Relaxed structures from a DFT study of a Ga vacancy near the interface of pseudomorphic Al0.25Ga0.75N on GaN(0001)

They can include metastable forms and reference structures, such as a clean host or a free molecule. Learned potentials proposed many of the starting structures, and made any amorphous part.

A periodic cell (Al20Ga139N160, charge +3), relaxed in HSE06:
319
Lattice="12.7344 0 0 0 11.0283 0 0 0 25.7721" pbc="T T T"
N 0.004 1.849 0.714
N 3.193 1.849 0.667
N 6.382 1.849 0.713
N 9.563 1.845 0.674
N 1.597 4.601 0.715
N 4.788 4.6 0.713
N 7.969 4.602 0.716
N 11.152 4.605 0.718
N 0.007 7.36 0.674
N 3.191 7.363 0.735
N 6.38 7.359 0.672
N 9.563 7.365 0.722
N 1.605 10.115 0.731
N 4.784 10.114 0.732
N 7.978 10.116 0.718
N 11.151 10.116 0.717
Ga 1.603 0.941 1.313
Ga 4.783 0.941 1.312
Ga 7.978 0.93 1.325
Ga 11.147 0.926 1.332
Ga 0.005 3.683 1.337
Ga 3.192 3.682 1.32
Ga 6.38 3.685 1.334
Ga 9.562 3.677 1.326
Ga 1.586 6.438 1.321
Ga 4.797 6.438 1.314
Ga 7.969 6.442 1.324
Ga 11.156 6.443 1.333
Ga 0.002 9.19 1.321
Ga 3.193 9.2 1.343
Ga 6.39 9.19 1.315
Ga 9.567 9.199 1.347
N 1.605 0.946 3.281
N 4.794 0.944 3.283
N 7.98 0.928 3.296
N 11.156 0.917 3.305
N 0.008 3.685 3.299
N 3.196 3.688 3.288
N 6.385 3.688 3.299
N 9.567 3.68 3.295
N 1.588 6.436 3.301
N 4.801 6.437 3.29
N 7.976 6.444 3.294
N 11.163 6.447 3.307
N 0.009 9.193 3.297
N 6.403 9.193 3.291
N 9.58 9.201 3.318
N 3.201 9.202 3.36
Ga 9.571 1.846 3.922
Ga 0.007 1.851 3.92
Ga 3.197 1.854 3.911
Ga 6.395 1.854 3.908
Ga 1.599 4.589 3.913
Ga 4.791 4.594 3.909
Ga 7.98 4.605 3.911
Ga 11.154 4.604 3.917
Ga 3.196 7.314 3.859
Ga 0.009 7.367 3.935
Ga 6.391 7.356 3.911
Ga 9.566 7.36 3.921
Ga 4.838 10.146 3.852
Ga 7.993 10.123 3.918
Ga 11.168 10.116 3.944
Ga 1.567 10.154 3.866
N 0.011 1.845 5.873
N 6.394 1.848 5.879
N 9.575 1.84 5.891
N 3.21 1.852 5.866
N 1.604 4.596 5.885
N 4.79 4.608 5.881
N 7.978 4.608 5.88
N 11.156 4.61 5.885
N 3.195 7.344 5.891
N 0.023 7.384 5.932
N 6.384 7.363 5.885
N 9.566 7.364 5.891
N 1.609 10.149 5.878
N 4.825 10.132 5.88
N 7.997 10.117 5.894
N 11.212 10.099 5.947
Ga 3.206 9.211 6.039
Ga 7.984 0.931 6.506
Ga 11.17 0.93 6.52
Ga 4.793 0.957 6.481
Ga 0.003 3.673 6.508
Ga 3.199 3.681 6.506
Ga 6.39 3.69 6.489
Ga 9.566 3.683 6.503
Ga 1.591 6.418 6.494
Ga 4.805 6.436 6.487
Ga 7.98 6.438 6.507
Ga 11.149 6.44 6.506
Ga 6.412 9.193 6.486
Ga 9.593 9.194 6.518
Ga 1.613 0.967 6.566
Ga 0.089 9.213 6.557
N 1.602 1.025 8.439
N 7.97 0.924 8.475
N 11.155 0.915 8.487
N 4.792 0.959 8.453
N 3.213 3.703 8.474
N 6.389 3.701 8.459
N 9.545 3.68 8.468
N 12.7 3.687 8.475
N 1.569 6.397 8.467
N 11.13 6.444 8.473
N 4.785 6.462 8.461
N 7.959 6.452 8.474
N 6.393 9.193 8.461
N 9.617 9.194 8.491
N 0.185 9.216 8.7
Ga 0.04 1.815 9.075
Ga 3.142 1.827 9.076
Ga 9.566 1.85 9.111
Ga 6.412 1.891 9.106
Ga 1.572 4.509 9.1
Ga 4.804 4.566 9.105
Ga 7.976 4.613 9.112
Ga 11.122 4.587 9.108
Ga 6.384 7.357 9.125
Ga 9.547 7.357 9.126
Ga 8.035 10.126 9.11
Ga 3.162 6.995 9.215
Ga 12.711 7.229 9.167
Ga 11.158 10.158 9.18
Ga 5.098 10.319 9.199
N 1.392 9.446 9.347
N 1.42 9.648 10.595
N 4.744 10.115 11.033
N 3.184 1.844 11.05
N 6.349 1.831 11.059
N 9.531 1.834 11.064
N 12.697 1.833 11.059
N 1.579 4.577 11.062
N 4.778 4.598 11.059
N 7.946 4.596 11.066
N 11.102 4.583 11.064
N 3.173 7.293 11.067
N 12.684 7.278 11.086
N 6.351 7.354 11.064
N 9.524 7.35 11.077
N 7.918 10.111 11.06
N 11.076 10.121 11.105
Ga 3.184 9.14 11.605
Ga 4.76 0.949 11.738
Ga 7.946 0.921 11.721
Ga 11.104 0.93 11.744
Ga 3.195 3.71 11.718
Ga 6.368 3.672 11.713
Ga 9.521 3.662 11.725
Ga 12.686 3.703 11.707
Ga 4.805 6.411 11.746
Ga 7.942 6.424 11.727
Ga 11.077 6.394 11.743
Ga 12.566 9.103 11.713
Ga 6.366 9.169 11.737
Ga 9.49 9.181 11.729
Ga 1.571 1.234 11.787
Ga 1.544 6.393 11.755
N 3.135 9.202 13.535
N 6.348 3.676 13.646
N 12.716 3.675 13.643
N 12.714 9.154 13.629
N 1.603 0.94 13.651
N 4.727 0.936 13.665
N 7.968 0.935 13.668
N 11.09 0.939 13.682
N 3.168 3.641 13.663
N 9.53 3.64 13.673
N 1.541 6.444 13.676
N 11.145 6.447 13.68
N 4.785 6.454 13.674
N 7.905 6.45 13.672
N 6.336 9.157 13.666
N 9.52 9.188 13.657
Al 3.185 1.847 14.299
Ga 6.357 1.843 14.309
Al 9.524 1.841 14.296
Ga 12.69 1.85 14.323
Ga 1.572 4.585 14.314
Ga 4.764 4.593 14.313
Ga 7.939 4.594 14.31
Ga 11.119 4.59 14.315
Al 12.708 7.343 14.288
Ga 3.16 7.36 14.284
Al 6.351 7.352 14.296
Ga 9.523 7.352 14.317
Ga 1.566 10.1 14.275
Ga 4.74 10.107 14.281
Ga 7.935 10.114 14.314
Ga 11.108 10.111 14.305
N 3.167 1.84 16.169
N 9.534 1.839 16.177
N 6.349 1.874 16.247
N 12.721 1.874 16.25
N 1.548 4.58 16.248
N 4.789 4.581 16.249
N 7.913 4.579 16.25
N 3.167 7.4 16.222
N 6.351 7.355 16.173
N 12.718 7.358 16.165
N 1.606 10.094 16.212
N 4.718 10.09 16.221
N 7.969 10.094 16.25
N 11.098 10.091 16.242
N 11.159 4.578 16.252
N 9.534 7.388 16.253
Ga 1.585 0.923 16.863
Ga 4.753 0.921 16.861
Ga 7.95 0.926 16.87
Ga 11.116 0.924 16.868
Ga 3.17 3.671 16.871
Al 6.353 3.679 16.863
Ga 9.535 3.669 16.87
Al 12.72 3.681 16.866
Ga 1.57 6.444 16.858
Ga 4.766 6.445 16.861
Ga 7.935 6.438 16.87
Ga 11.134 6.44 16.867
Al 3.165 9.194 16.852
Ga 6.346 9.184 16.862
Al 9.533 9.191 16.861
Ga 12.719 9.184 16.861
N 6.356 3.68 18.744
N 12.726 3.679 18.745
N 3.171 9.195 18.733
N 9.541 9.195 18.743
N 1.615 0.938 18.805
N 4.732 0.938 18.805
N 7.981 0.942 18.813
N 11.101 0.941 18.811
N 3.174 3.641 18.812
N 9.541 3.643 18.814
N 1.552 6.457 18.803
N 4.795 6.458 18.806
N 7.915 6.456 18.814
N 11.167 6.457 18.811
N 6.353 9.158 18.807
N 12.727 9.158 18.804
Al 3.175 1.84 19.42
Ga 6.357 1.85 19.423
Al 9.542 1.842 19.422
Ga 12.726 1.849 19.423
Ga 1.576 4.597 19.423
Ga 4.773 4.597 19.423
Ga 7.943 4.595 19.425
Ga 11.14 4.596 19.424
Ga 3.174 7.366 19.422
Al 6.356 7.357 19.42
Ga 9.542 7.364 19.423
Al 12.727 7.357 19.419
Ga 1.59 10.108 19.425
Ga 4.757 10.108 19.423
Ga 7.955 10.109 19.423
Ga 11.127 10.108 19.423
N 3.18 1.842 21.305
N 9.548 1.843 21.306
N 6.363 7.358 21.306
N 12.732 7.358 21.305
N 6.363 1.88 21.375
N 12.732 1.88 21.375
N 1.556 4.584 21.374
N 4.804 4.584 21.375
N 7.924 4.582 21.376
N 11.172 4.582 21.375
N 3.18 7.396 21.375
N 9.548 7.394 21.374
N 1.622 10.095 21.376
N 4.738 10.095 21.376
N 7.987 10.095 21.375
N 11.109 10.095 21.374
Ga 1.596 0.928 21.98
Ga 4.765 0.928 21.979
Ga 7.965 0.928 21.977
Ga 11.132 0.928 21.977
Ga 3.181 3.673 21.975
Al 6.365 3.682 21.978
Ga 9.549 3.672 21.979
Al 12.732 3.682 21.978
Ga 1.582 6.444 21.979
Ga 4.779 6.444 21.979
Ga 7.949 6.443 21.977
Ga 11.148 6.443 21.978
Al 3.181 9.196 21.983
Ga 6.364 9.187 21.98
Al 9.548 9.195 21.978
Ga 12.732 9.187 21.98
N 1.628 0.944 23.938
N 4.745 0.943 23.938
N 7.998 0.945 23.935
N 11.111 0.944 23.934
N 3.186 3.644 23.932
N 9.555 3.643 23.936
N 0.002 3.683 23.872
N 6.371 3.683 23.871
N 1.562 6.46 23.939
N 4.811 6.461 23.939
N 7.93 6.46 23.936
N 11.18 6.46 23.935
N 0.004 9.158 23.939
N 3.187 9.196 23.88
N 6.37 9.159 23.94
N 9.555 9.196 23.872
Al 3.187 1.846 24.535
Al 9.556 1.845 24.54
Ga 0 1.85 24.527
Ga 6.374 1.85 24.525
Ga 1.59 4.598 24.526
Ga 4.784 4.598 24.524
Ga 7.96 4.599 24.527
Ga 11.15 4.601 24.529
Al 0.002 7.358 24.539
Ga 3.186 7.364 24.534
Al 6.373 7.358 24.537
Ga 9.556 7.365 24.531
Ga 1.599 10.113 24.533
Ga 4.775 10.113 24.532
Ga 7.971 10.114 24.528
Ga 11.141 10.114 24.528

A periodic cell (Al20Ga139N160, charge +3), relaxed in HSE06:
319
Lattice="12.7344 0 0 0 11.0283 0 0 0 25.7721" pbc="T T T"
N 0.003 1.837 0.72
N 3.19 1.836 0.673
N 6.377 1.836 0.718
N 9.562 1.834 0.678
N 1.595 4.585 0.725
N 4.783 4.583 0.718
N 7.967 4.59 0.717
N 11.154 4.592 0.723
N 0.006 7.347 0.674
N 3.19 7.348 0.736
N 6.379 7.345 0.671
N 9.563 7.353 0.722
N 1.604 10.103 0.735
N 4.783 10.104 0.735
N 7.976 10.105 0.717
N 11.149 10.108 0.719
Ga 1.601 0.928 1.315
Ga 4.779 0.929 1.317
Ga 7.975 0.918 1.324
Ga 11.146 0.917 1.335
Ga 0.003 3.668 1.347
Ga 3.19 3.665 1.329
Ga 6.379 3.672 1.336
Ga 9.561 3.668 1.327
Ga 1.584 6.425 1.321
Ga 4.798 6.422 1.312
Ga 7.97 6.43 1.323
Ga 11.156 6.431 1.333
Ga 3.195 9.184 1.337
Ga 6.39 9.177 1.312
Ga 9.565 9.187 1.343
Ga 12.733 9.177 1.315
N 1.599 0.924 3.292
N 4.781 0.93 3.3
N 7.975 0.914 3.297
N 11.156 0.911 3.316
N 0.006 3.661 3.32
N 3.19 3.657 3.31
N 6.383 3.671 3.304
N 9.566 3.672 3.299
N 1.585 6.418 3.304
N 4.803 6.411 3.291
N 7.978 6.43 3.295
N 11.166 6.432 3.311
N 0.003 9.178 3.292
N 6.402 9.176 3.29
N 9.577 9.186 3.315
N 3.203 9.179 3.36
Ga 1.567 10.123 3.848
Ga 4.84 10.126 3.849
Ga 0.009 1.828 3.94
Ga 3.181 1.825 3.935
Ga 6.39 1.838 3.911
Ga 9.563 1.838 3.923
Ga 1.596 4.575 3.922
Ga 4.788 4.57 3.915
Ga 7.977 4.592 3.914
Ga 11.153 4.593 3.928
Ga 3.199 7.288 3.852
Ga 6.392 7.338 3.911
Ga 9.569 7.346 3.923
Ga 0.008 7.357 3.94
Ga 7.991 10.107 3.916
Ga 11.161 10.104 3.939
N 0.033 1.804 5.933
N 3.163 1.794 5.934
N 6.376 1.827 5.884
N 9.562 1.841 5.89
N 1.601 4.582 5.897
N 4.774 4.567 5.892
N 7.971 4.593 5.883
N 11.166 4.6 5.901
N 3.205 7.309 5.882
N 6.384 7.338 5.885
N 9.576 7.349 5.893
N 0.031 7.389 5.938
N 1.617 10.097 5.861
N 4.826 10.108 5.879
N 7.993 10.103 5.891
N 11.198 10.101 5.931
Ga 3.222 9.169 6.025
Ga 4.79 0.922 6.493
Ga 7.975 0.917 6.509
Ga 11.14 0.922 6.527
Ga 3.18 3.648 6.519
Ga 0.007 3.657 6.519
Ga 6.387 3.669 6.497
Ga 9.565 3.683 6.515
Ga 1.595 6.412 6.498
Ga 4.81 6.401 6.489
Ga 7.988 6.425 6.511
Ga 11.166 6.441 6.527
Ga 6.416 9.169 6.488
Ga 9.59 9.183 6.516
Ga 1.59 0.846 6.568
Ga 0.068 9.224 6.569
N 4.764 0.909 8.459
N 7.951 0.918 8.474
N 11.095 0.944 8.479
N 0.001 3.626 8.482
N 3.149 3.583 8.488
N 6.38 3.679 8.464
N 9.562 3.71 8.476
N 1.595 6.418 8.464
N 4.797 6.402 8.459
N 7.983 6.448 8.473
N 11.216 6.497 8.489
N 6.399 9.166 8.458
N 9.622 9.195 8.481
N 1.481 0.598 8.647
N 0.231 9.44 8.648
Ga 6.397 1.872 9.119
Ga 9.529 1.877 9.122
Ga 1.563 4.523 9.129
Ga 4.777 4.505 9.118
Ga 7.974 4.615 9.119
Ga 11.158 4.62 9.121
Ga 6.397 7.329 9.129
Ga 9.582 7.358 9.126
Ga 8.041 10.117 9.118
Ga 3.145 1.727 9.152
Ga 12.666 1.797 9.159
Ga 3.197 6.979 9.222
Ga 0.071 7.42 9.154
N 1.451 10.192 9.177
Ga 11.161 10.182 9.158
Ga 5.107 10.275 9.217
N 1.488 10.17 10.726
N 3.168 7.356 11.048
N 4.761 10.12 11.045
N 3.156 1.834 11.067
N 6.34 1.841 11.06
N 9.518 1.86 11.065
N 12.683 1.865 11.084
N 1.579 4.61 11.066
N 4.75 4.602 11.059
N 7.943 4.608 11.066
N 11.126 4.62 11.066
N 6.355 7.355 11.061
N 9.539 7.364 11.07
N 12.731 7.377 11.07
N 7.929 10.119 11.06
N 11.097 10.144 11.085
Ga 3.12 9.226 11.574
Ga 7.941 0.932 11.726
Ga 11.093 0.949 11.746
Ga 1.538 0.954 11.664
Ga 4.752 0.954 11.743
Ga 3.163 3.682 11.725
Ga 6.358 3.687 11.714
Ga 9.534 3.693 11.724
Ga 12.704 3.701 11.723
Ga 1.551 6.434 11.745
Ga 4.794 6.431 11.741
Ga 7.956 6.437 11.727
Ga 11.125 6.449 11.724
Ga 6.371 9.172 11.742
Ga 9.522 9.197 11.722
Ga 12.679 9.217 11.664
N 3.137 9.217 13.527
N 1.598 0.93 13.611
N 6.348 3.686 13.644
N 12.72 3.69 13.649
N 9.529 9.201 13.65
N 12.728 9.18 13.611
N 4.727 0.945 13.665
N 7.968 0.947 13.669
N 11.087 0.952 13.679
N 3.165 3.647 13.662
N 9.535 3.656 13.67
N 1.547 6.461 13.666
N 4.786 6.463 13.666
N 7.913 6.461 13.669
N 11.16 6.466 13.666
N 6.343 9.163 13.668
Al 3.157 1.842 14.27
Ga 12.715 1.849 14.292
Ga 6.352 1.851 14.308
Al 9.528 1.855 14.293
Ga 1.575 4.601 14.308
Ga 4.758 4.598 14.306
Ga 7.942 4.604 14.306
Ga 11.128 4.609 14.307
Ga 3.163 7.382 14.272
Al 6.355 7.358 14.292
Ga 9.535 7.364 14.306
Al 12.718 7.373 14.271
Ga 1.572 10.12 14.28
Ga 4.738 10.112 14.272
Ga 7.943 10.122 14.31
Ga 11.123 10.122 14.292
N 3.163 1.843 16.153
N 9.534 1.848 16.175
N 6.349 1.88 16.246
N 12.725 1.88 16.234
N 1.55 4.589 16.245
N 4.79 4.586 16.244
N 7.914 4.585 16.247
N 11.161 4.588 16.247
N 3.171 7.407 16.216
N 6.354 7.359 16.17
N 9.538 7.394 16.246
N 12.722 7.369 16.154
N 1.611 10.099 16.22
N 4.721 10.095 16.217
N 7.973 10.1 16.247
N 11.102 10.098 16.235
Ga 4.748 0.927 16.85
Ga 1.572 6.453 16.849
Al 3.168 9.2 16.849
Ga 1.585 0.929 16.856
Ga 7.952 0.932 16.865
Ga 11.123 0.931 16.855
Ga 3.169 3.672 16.858
Al 6.353 3.684 16.858
Ga 9.538 3.677 16.864
Al 12.722 3.684 16.853
Ga 4.766 6.449 16.854
Ga 7.939 6.445 16.864
Ga 11.141 6.449 16.858
Ga 6.348 9.19 16.855
Al 9.539 9.198 16.853
Ga 12.723 9.191 16.856
N 6.357 3.682 18.742
N 12.727 3.68 18.738
N 3.174 9.196 18.734
N 9.543 9.197 18.739
N 1.616 0.94 18.804
N 4.732 0.94 18.8
N 7.982 0.943 18.811
N 11.103 0.943 18.805
N 3.175 3.641 18.806
N 9.543 3.645 18.811
N 1.553 6.46 18.8
N 4.796 6.459 18.803
N 7.918 6.458 18.811
N 11.17 6.459 18.807
N 6.355 9.159 18.804
N 12.728 9.159 18.804
Al 3.175 1.841 19.415
Al 9.544 1.843 19.416
Ga 6.357 1.85 19.417
Ga 12.727 1.851 19.417
Ga 1.577 4.597 19.414
Ga 4.773 4.597 19.416
Ga 7.944 4.596 19.42
Ga 11.143 4.597 19.417
Ga 3.175 7.367 19.418
Al 6.357 7.358 19.415
Ga 9.544 7.366 19.417
Al 12.729 7.358 19.415
Ga 1.591 10.11 19.419
Ga 4.758 10.11 19.418
Ga 7.957 10.11 19.417
Ga 11.129 10.111 19.417
N 3.18 1.839 21.304
N 9.549 1.84 21.304
N -0.001 7.355 21.305
N 6.363 7.355 21.305
N 6.362 1.876 21.374
N 12.733 1.877 21.373
N 1.557 4.58 21.371
N 4.804 4.58 21.373
N 7.924 4.578 21.375
N 11.173 4.579 21.373
N 3.18 7.393 21.375
N 9.549 7.391 21.373
N 1.622 10.092 21.376
N 4.739 10.092 21.375
N 7.988 10.092 21.374
N 11.109 10.093 21.373
Ga 1.596 0.925 21.976
Ga 4.765 0.924 21.975
Ga 7.965 0.925 21.973
Ga 11.133 0.925 21.973
Ga 3.18 3.67 21.971
Al 6.365 3.678 21.974
Ga 9.55 3.669 21.974
Al 12.732 3.678 21.975
Ga 1.582 6.439 21.976
Ga 4.78 6.439 21.975
Ga 7.95 6.44 21.973
Ga 11.148 6.439 21.973
Al 3.181 9.192 21.98
Ga 6.365 9.184 21.975
Al 9.549 9.191 21.974
Ga 12.732 9.184 21.976
N 1.627 0.936 23.94
N 4.744 0.936 23.939
N 7.997 0.939 23.935
N 11.111 0.938 23.935
N 3.184 3.635 23.934
N 9.555 3.636 23.937
N 0.002 3.675 23.873
N 6.37 3.675 23.872
N 1.562 6.451 23.941
N 4.811 6.452 23.94
N 7.93 6.452 23.935
N 11.18 6.452 23.935
N 0.004 9.15 23.94
N 3.187 9.188 23.882
N 6.37 9.151 23.94
N 9.555 9.189 23.872
Ga -0.001 1.843 24.526
Al 3.186 1.838 24.535
Ga 6.373 1.842 24.524
Al 9.556 1.838 24.539
Ga 1.589 4.588 24.528
Ga 4.782 4.588 24.524
Ga 7.96 4.592 24.525
Ga 11.15 4.593 24.529
Al 0.002 7.35 24.536
Al 6.373 7.349 24.534
Ga 3.186 7.354 24.531
Ga 9.556 7.356 24.527
Ga 1.599 10.105 24.53
Ga 4.776 10.106 24.53
Ga 7.97 10.107 24.524
Ga 11.14 10.108 24.525

A periodic cell (Al20Ga139N160, charge +2, net moment 1 μB), relaxed in HSE06:
319
Lattice="12.7344 0 0 0 11.0283 0 0 0 25.7721" pbc="T T T"
N 3.168 1.83 0.686
N 6.349 1.833 0.725
N 9.539 1.828 0.677
N 12.723 1.83 0.727
N 1.576 4.587 0.731
N 4.759 4.589 0.727
N 7.942 4.586 0.718
N 11.133 4.582 0.721
N 6.347 7.346 0.68
N 9.535 7.345 0.718
N 12.72 7.341 0.679
N 3.166 7.351 0.728
N 1.576 10.1 0.727
N 4.753 10.103 0.729
N 7.941 10.1 0.721
N 11.123 10.101 0.721
Ga 1.582 0.911 1.343
Ga 4.755 0.915 1.345
Ga 7.948 0.915 1.332
Ga 11.125 0.914 1.338
Ga 3.169 3.661 1.345
Ga 6.351 3.671 1.348
Ga 9.535 3.662 1.331
Ga 1.572 6.429 1.342
Ga 4.76 6.431 1.342
Ga 7.935 6.428 1.33
Ga 11.13 6.424 1.331
Ga 6.346 9.179 1.339
Ga 9.531 9.181 1.343
Ga 12.714 9.174 1.328
Ga 12.721 3.664 1.354
Ga 3.164 9.185 1.356
N 1.577 0.896 3.323
N 4.751 0.911 3.322
N 7.942 0.912 3.299
N 11.131 0.907 3.314
N 3.164 3.656 3.32
N 6.344 3.671 3.311
N 9.532 3.66 3.298
N 12.721 3.653 3.323
N 1.571 6.427 3.319
N 4.744 6.431 3.317
N 7.928 6.424 3.296
N 11.121 6.415 3.3
N 3.15 9.187 3.331
N 6.331 9.182 3.311
N 9.522 9.178 3.307
N 12.702 9.169 3.299
Ga 3.16 1.822 3.95
Ga 6.352 1.833 3.925
Ga 9.534 1.826 3.926
Ga 12.726 1.816 3.944
Ga 1.574 4.585 3.933
Ga 4.754 4.59 3.934
Ga 7.942 4.585 3.922
Ga 11.123 4.574 3.924
Ga 6.343 7.343 3.931
Ga 9.523 7.334 3.916
Ga 12.703 7.337 3.925
Ga 3.158 7.354 3.946
Ga 1.543 10.084 3.927
Ga 4.744 10.102 3.943
Ga 7.929 10.101 3.921
Ga 11.114 10.091 3.919
N 0.019 1.792 5.943
N 3.147 1.806 5.945
N 6.354 1.838 5.891
N 9.545 1.817 5.891
N 1.574 4.59 5.904
N 4.746 4.599 5.906
N 7.946 4.581 5.887
N 11.135 4.556 5.892
N 6.334 7.345 5.897
N 9.519 7.328 5.878
N 12.691 7.326 5.899
N 3.145 7.389 5.946
N 1.492 10.057 5.934
N 4.714 10.104 5.938
N 7.915 10.1 5.887
N 11.099 10.083 5.894
Ga 1.588 0.832 6.538
Ga 4.777 0.926 6.528
Ga 7.945 0.91 6.512
Ga 11.128 0.892 6.511
Ga 12.729 3.646 6.526
Ga 3.161 3.67 6.523
Ga 6.351 3.68 6.518
Ga 9.534 3.654 6.516
Ga 1.558 6.428 6.516
Ga 4.741 6.444 6.529
Ga 7.928 6.417 6.512
Ga 11.097 6.392 6.504
Ga 3.1 9.233 6.536
Ga 6.33 9.181 6.518
Ga 9.497 9.162 6.501
Ga 12.635 9.133 6.568
N 11.186 0.836 8.469
N 7.971 0.914 8.472
N 4.819 0.958 8.485
N 0.034 3.585 8.492
N 9.555 3.643 8.475
N 3.159 3.677 8.485
N 6.351 3.708 8.48
N 7.92 6.425 8.471
N 11.11 6.387 8.46
N 1.533 6.483 8.475
N 4.696 6.509 8.492
N 6.324 9.198 8.479
N 9.515 9.158 8.459
N 1.74 0.593 8.671
N 2.963 9.486 8.673
Ga 12.646 7.422 9.03
Ga 11.173 9.993 9.029
Ga 9.573 1.803 9.107
Ga 6.412 1.875 9.121
Ga 1.57 4.606 9.121
Ga 4.759 4.634 9.116
Ga 7.965 4.592 9.112
Ga 11.149 4.551 9.109
Ga 9.519 7.32 9.098
Ga 6.343 7.359 9.12
Ga 7.953 10.11 9.11
Ga 0 1.743 9.158
Ga 3.28 1.871 9.155
Ga 3.089 7.389 9.161
Ga 4.832 10.195 9.158
N 2 10.353 9.282
N 1.768 10.217 10.679
N 0.014 7.38 10.992
N 9.56 7.351 11.049
N 11.183 10.109 10.995
N 0.026 1.833 11.073
N 9.582 1.836 11.052
N 3.24 1.882 11.075
N 6.402 1.858 11.069
N 1.604 4.617 11.065
N 4.788 4.624 11.064
N 7.981 4.603 11.064
N 11.161 4.598 11.057
N 3.186 7.374 11.075
N 6.379 7.367 11.064
N 4.835 10.148 11.081
N 7.985 10.121 11.059
Ga 12.719 9.177 11.627
Ga 7.989 0.93 11.714
Ga 11.156 0.914 11.7
Ga 1.646 0.989 11.668
Ga 4.825 0.955 11.741
Ga 0.013 3.691 11.702
Ga 3.205 3.721 11.725
Ga 6.387 3.698 11.705
Ga 9.566 3.676 11.708
Ga 7.969 6.438 11.711
Ga 11.148 6.438 11.687
Ga 1.587 6.451 11.702
Ga 4.798 6.451 11.719
Ga 3.265 9.205 11.655
Ga 6.414 9.194 11.725
Ga 9.57 9.187 11.677
N 1.647 0.932 13.608
N 11.132 0.939 13.645
N 0.017 3.682 13.634
N 6.38 3.692 13.643
N 1.571 6.465 13.645
N 11.194 6.465 13.638
N 0.047 9.182 13.573
N 3.19 9.218 13.583
N 9.578 9.2 13.617
N 8.008 0.947 13.663
N 4.769 0.954 13.675
N 9.568 3.65 13.659
N 3.196 3.658 13.667
N 4.815 6.468 13.664
N 7.944 6.461 13.662
N 6.387 9.167 13.668
Al 0.017 7.368 14.249
Ga 0.017 1.844 14.273
Al 9.569 1.847 14.273
Al 3.204 1.852 14.269
Ga 6.393 1.858 14.301
Ga 1.601 4.608 14.291
Ga 4.792 4.609 14.299
Ga 7.974 4.605 14.293
Ga 11.159 4.606 14.284
Ga 3.192 7.372 14.273
Al 6.384 7.362 14.28
Ga 9.568 7.363 14.28
Ga 1.617 10.124 14.277
Ga 4.793 10.123 14.284
Ga 7.986 10.12 14.29
Ga 11.164 10.117 14.268
N 0.01 7.371 16.138
N 3.189 1.846 16.154
N 9.566 1.845 16.16
N 0.016 1.878 16.22
N 6.38 1.882 16.244
N 1.57 4.591 16.235
N 4.814 4.588 16.242
N 7.94 4.585 16.24
N 11.185 4.588 16.231
N 3.191 7.403 16.221
N 6.377 7.36 16.165
N 9.563 7.395 16.229
N 1.633 10.101 16.217
N 4.752 10.098 16.229
N 8.004 10.099 16.236
N 11.131 10.095 16.215
Ga 1.609 0.931 16.85
Ga 4.776 0.932 16.849
Ga 11.149 0.928 16.843
Al 0.009 3.683 16.84
Ga 4.79 6.449 16.85
Ga 11.162 6.448 16.843
Ga 1.591 6.452 16.843
Ga 0.012 9.19 16.848
Al 3.193 9.199 16.844
Ga 6.378 9.189 16.849
Al 9.565 9.196 16.84
Ga 7.98 0.931 16.853
Ga 3.191 3.676 16.851
Al 6.377 3.686 16.851
Ga 9.563 3.675 16.85
Ga 7.963 6.445 16.851
N 0.004 3.678 18.728
N 6.371 3.682 18.738
N 3.186 9.196 18.73
N 9.558 9.195 18.729
N 1.628 0.941 18.799
N 4.746 0.942 18.8
N 7.996 0.942 18.804
N 11.117 0.94 18.795
N 3.186 3.643 18.802
N 9.556 3.643 18.802
N 1.562 6.458 18.795
N 4.808 6.458 18.801
N 7.932 6.457 18.803
N 11.181 6.457 18.796
N 0.006 9.158 18.797
N 6.371 9.159 18.801
Ga 0.004 1.85 19.412
Al 3.187 1.842 19.412
Al 9.556 1.841 19.41
Ga 6.371 1.85 19.414
Ga 1.587 4.596 19.41
Ga 4.784 4.596 19.414
Ga 7.957 4.596 19.414
Ga 11.154 4.596 19.41
Al 0.004 7.357 19.41
Ga 3.185 7.365 19.413
Al 6.37 7.357 19.41
Ga 9.556 7.365 19.411
Ga 1.602 10.11 19.415
Ga 4.771 10.11 19.413
Ga 7.971 10.109 19.412
Ga 11.14 10.109 19.412
N 3.181 1.839 21.302
N 9.55 1.838 21.299
N 6.364 7.353 21.3
N 12.733 7.353 21.3
N 6.364 1.875 21.371
N 12.733 1.875 21.369
N 1.557 4.578 21.368
N 4.803 4.578 21.371
N 7.924 4.577 21.371
N 11.174 4.577 21.368
N 3.18 7.391 21.37
N 9.549 7.39 21.368
N 1.621 10.092 21.371
N 4.739 10.091 21.37
N 7.989 10.091 21.369
N 11.109 10.091 21.369
Ga 1.597 0.924 21.977
Ga 4.764 0.923 21.977
Ga 7.964 0.923 21.974
Ga 11.133 0.924 21.975
Ga 3.18 3.668 21.977
Al 6.363 3.676 21.976
Ga 9.549 3.667 21.973
Al 12.732 3.676 21.976
Ga 1.581 6.437 21.976
Ga 4.779 6.438 21.976
Ga 7.948 6.438 21.974
Ga 11.147 6.437 21.974
Al 3.18 9.19 21.978
Ga 6.363 9.182 21.975
Al 9.547 9.19 21.975
Ga 12.731 9.181 21.976
N 1.617 0.935 23.938
N 4.731 0.935 23.938
N 7.983 0.936 23.936
N 11.101 0.935 23.935
N 3.174 3.633 23.939
N 9.543 3.632 23.934
N 6.356 3.673 23.874
N 12.728 3.672 23.874
N 1.549 6.448 23.938
N 4.798 6.45 23.937
N 11.168 6.448 23.934
N 7.914 6.45 23.934
N 6.355 9.148 23.936
N 12.725 9.146 23.937
N 3.173 9.187 23.875
N 9.541 9.187 23.872
Al 3.174 1.834 24.548
Ga 6.356 1.839 24.534
Al 9.542 1.833 24.542
Ga 12.726 1.838 24.535
Ga 1.579 4.589 24.538
Ga 4.769 4.59 24.536
Ga 7.945 4.589 24.529
Ga 11.139 4.587 24.532
Al 6.355 7.349 24.544
Al 12.725 7.346 24.543
Ga 3.173 7.354 24.536
Ga 9.54 7.353 24.53
Ga 1.586 10.103 24.535
Ga 4.76 10.104 24.536
Ga 7.951 10.103 24.532
Ga 11.127 10.104 24.531
